Simulation summary

| Compound | System | Theory | Remark | Result |
|---|---|---|---|---|
| Cl_i in amorphous InGaZnO4 with a low mass density of 4.75 g/cm³ | where at charge -1 it settles as chloride, Cl forming 2.25 Å and 2.67 Å bonds to Zn, Fermi level at the bottom of the conduction band, ½Cl2 as the reference state | HSE06 (relaxed in HSE06) | a learned potential made the glass; not checked against measurements; one site in one model | E^f (q = -1) -2.39 eV |
| surface-bound CH3CHCHC on aluminum-terminated Al3Ti(110) | - | r2SCAN+rVV10//rev-vdW-DF2 | the same calculation in rev-vdW-DF2 missed its lab check | energy of formation from CH4(g) and H2(g) 4.41 eV |
| adsorbate cyclo[CH2CH2CH2CH2CH2CH] on a TiN(100) slab with N and Ti both in the terminating layer | - | rev-vdW-DF2 | this method missed its lab check | energy of formation from CH4(g) and H2(g) 4.17 eV |
| cyclo[CH(SiI)CHCHCHCH]* on Si-terminated hexagonal MoSi2(10-11) | - | r2SCAN+rVV10//rev-vdW-DF2 | the same calculation in rev-vdW-DF2 missed its lab check | formation energy with HI(g), SiH4(g), CH4(g) and H2(g) as reference species 3.68 eV |
| Cl_O defect in a-Ga-Zn-O (Ga/Zn = 1/5) | O site originally coordinated by Ga (1.84 Å) and three Zn (1.96, 2.06, 2.15 Å), E_F at the CBM, referenced to ½Cl2 and ½O2 | HSE | a learned potential made the glass; not checked against measurements; one site in one model; the ion has left its site, so it's more like an interstitial near a neutral vacancy | E^f (q = -1) 1.92 eV |
| SiHCl2 adsorbed on Si-terminated MnP-type RhSi(011) (axes b < a < c) | - | rev-vdW-DF2 | this method missed its lab check; some starts fell apart, so it may be short-lived | formation energy taking HCl(g), SiH4(g) and H2(g) as reference states -3.05 eV |
| O2 interstitial in amorphous In-Zn oxide with a cation ratio of In:Zn = 1:1 | mean for sites next to voids, Fermi energy at the conduction band edge, with respect to gaseous O2 | r²SCAN | a learned potential made the glass; not checked against measurements, and a related check on crystals missed; without dispersion | E^f (q = 0) 1.03 eV; E^f (q = -1) 0.65 eV; E^f (q = -2) 0.55 eV |
| BF2(ads) on Mo(110) | - | rev-vdW-DF2 | this method missed its lab check | formation energy taking HF(g), BH3(g) and H2(g) as reference states -3.41 eV |
| CCHCHC(C)C adsorbed on Ir(211) | - | r2SCAN+rVV10//rev-vdW-DF2 | the same calculation in rev-vdW-DF2 missed its lab check | energy of formation from CH4(g) and H2(g) 7.08 eV |
| CCHCHCHC adsorbed on Sc/Si-terminated ScSi(010) (axes c < a < b) | - | RPBE//rev-vdW-DF2 | the same calculation in rev-vdW-DF2 missed its lab check | energy of formation from CH4(g) and H2(g) 7.37 eV |
| Al(acac)I adsorbed on Al-terminated θ-CuAl2(001) | acac: acetylacetonate | rev-vdW-DF2 | this method missed its lab check; the surface itself rearranges | formation energy relative to Al(s), CH4(g), H2O(g), HI(g) and H2(g) 0.70 eV |
| Al(CH3)3F(ads) on Ru(0001) | - | rev-vdW-DF2 | this method missed its lab check; a bond is so stretched that an adsorbate may be little more than its pieces; a pose with a barely broken bond is lower; some starts fell apart, so it may be short-lived | formation energy taking Al(s), CH4(g), HF(g) and H2(g) as the reference states -1.70 eV |